Simulation summary

Au(111) in contact with Nb2O5(110) / r2SCAN+rVV10 / interfacial separation: 2.34 Å
Bi(0001) on LaInO3(001) (orthorhombic perovskite structure) / r2SCAN+rVV10 / interfacial separation: 2.41 Å
Sr(111) in contact with SrF2(110) / r2SCAN+rVV10 / interfacial separation: 2.28 Å
Cr(110) in contact with corundum-structured Al2O3(11−20) / r2SCAN+rVV10 / interfacial separation: 1.70 Å
Y(0001) on TaSi2(0001) (C40 structure) / r2SCAN+rVV10 / interfacial separation: 2.25 Å
Ru(0001) in contact with YF3(010) / r2SCAN+rVV10 / interfacial separation: 2.48 Å
Ti(0001) in contact with polar orthorhombic hafnia-structured ZrO2(100) / r2SCAN+rVV10 / interfacial separation: 1.14 Å
TiN(001) in contact with NaTaO3(120) / r2SCAN+rVV10 / interfacial separation: 2.06 Å
CuAu(101) on ZnTiO3(10−14) (ilmenite structure) / r2SCAN+rVV10 / interfacial separation: 1.73 Å
Zn(0001) in contact with La2SiO5(100) / r2SCAN+rVV10 / interfacial separation: 2.63 Å
Ta(110) in contact with LiAlO2(100) / r2SCAN+rVV10 / interfacial separation: 2.18 Å
Pd(111) in contact with Al-terminated LiAlO2(101) / r2SCAN+rVV10 / interfacial separation: 1.74 Å
Ir(111) in contact with InTaO4(010) / r2SCAN+rVV10 / interfacial separation: 2.01 Å
Ir(111) in contact with Sr2TiO4(001) / r2SCAN+rVV10 (remark: the interface didn't stay intact) / interfacial separation: 2.33 Å
NiAl(110) in contact with polar orthorhombic hafnia-structured HfO2(110) / r2SCAN+rVV10 / interfacial separation: 1.97 Å
CuAu(101) in contact with polar orthorhombic hafnia-structured HfO2(210) / r2SCAN+rVV10 / interfacial separation: 1.98 Å
Ru(0001) in contact with PdSi(011) / r2SCAN+rVV10 / interfacial separation: 1.76 Å
Al(111) in contact with MgAl2O4(001) / r2SCAN+rVV10 / interfacial separation: 2.42 Å
Mo(110) in contact with ThO2(111) / r2SCAN+rVV10 / interfacial separation: 1.71 Å
Pt(001) in contact with CaCO3(10−14) / r2SCAN+rVV10 / interfacial separation: 2.18 Å
Rh(001) on CaWO4(112) (scheelite structure) / r2SCAN+rVV10 / interfacial separation: 1.40 Å
Co(0001) on SnO(001) (litharge structure) / r2SCAN+rVV10 / interfacial separation: 2.33 Å
Pd(001) in contact with diamond-structured C(110) / r2SCAN+rVV10 / interfacial separation: 1.75 Å
Hf(0001) in contact with CaO(001) / r2SCAN+rVV10 / interfacial separation: 2.54 Å